crystal; symmetry; system; functional; result
trigonal Ag3FBr2; No. 164; -; RPBE; volume 23.0 Å³ per atom
MgCd3Zn2Te6; P3m1; -1% biaxial strain in the (0001) plane; PBEsol+D3; calculated smallest direct gap 0.974 eV
tetragonal LiCoAs; No. 129; -; PBE; volume 14.4 Å³ per atom
tetragonal CoNiSnSi; No. 99; -1% biaxial strain parallel to (001); AM05; volume 13.4 Å³ per atom